Task: estimate the PET-OMAD-S (machine-learned potential) result for KLi₂SbSe₄ (space group I-42m, No. 121).
Answer: bulk modulus B 22 GPa

Q: What does DFT (PBEsol) give for YNbO4 (space group P2/c)?
A: The bulk modulus B is 161 GPa.

Q: What does MACE-MPA-0 (machine-learned potential) give for La₄FeOsRh₂Si₈ (space group Cm, No. 8)?
A: The bulk modulus B is 107 GPa.

Task: estimate the PET-MAD-S 1.6 (machine-learned potential) result for BaSrTe₂ (space group R3m, No. 160).
Answer: bulk modulus B 32 GPa

Q: What does PET-MAD-S 1.6 (machine-learned potential) give for Ga₃PtAg₁₂ (space group Im-3m, No. 229)?
A: The bulk modulus B is 81 GPa.

Task: estimate the EAM (force field) result for TaFePt₂ (space group I4/mmm, No. 139).
Answer: bulk modulus B 227 GPa

Task: estimate the HSE03 result for Hf3Zr3FeBi2 (space group P-62m).
Answer: bulk modulus B 118 GPa

Task: estimate the SevenNet-0 (machine-learned potential) result for CaY₂GaO (space group P4/mmm, No. 123).
Answer: bulk modulus B 83 GPa

Q: What does r2SCAN meta-GGA give for Ti₂V₄MoWSi₄ (space group Cm, No. 8)?
A: The bulk modulus B is 189 GPa.

Task: estimate the DFT (PBEsol) result for CaSn₂S₃ (space group I4/mmm, No. 139).
Answer: bulk modulus B 60 GPa

Q: What does GFN1-xTB (tight binding) give for In₂Ga₂AlN₅ (space group Cm, No. 8)?
A: The bulk modulus B is 89 GPa.

Task: estimate the DFT (PBEsol) result for LiCd₂GaTe₄ (space group I-42m, No. 121).
Answer: bulk modulus B 35 GPa